Computed values

At the transition-state theory on rev-vdW-DF2//r2SCAN+rVV10 (no better than guessing on published processes) level, the initial uptake of (cyclopentadienyl)tris(dimethylamido)hafnium after the inhibitor hexafluoroacetylacetone (enol) (100 Pa; a full layer wherever it stays) on bare tungsten(110) versus amorphous SiO2, OH coverage 4.1 nm⁻² (precursor pressure at the surface 10 Pa) (remark: this method missed its lab check on sticking probabilities; first steps on ideal surfaces, not a film's selectivity; one patch of a glass that a learned potential made; the slab has a lower form; this approach missed its lab check on selectivity; uptake on W(110) is rough) shows a log10 of the uptake rate on W(110) over that on SiO2 (150 °C) of -6.6, a log10 of the uptake rate on W(110) over that on SiO2 (250 °C) of -7.5 and a log10 of the uptake rate on W(110) over that on SiO2 (350 °C) of -8.0.